According to optB86b-vdW, Y6AsPS4 (space group C2/m, #12) (remark: doubtful: it includes the strain energy of another functional's geometry) has a ΔE_mix vs. P-3m1 Y3AsS2 and P-3m1 Y3PS2 of 1.070 meV atom⁻¹.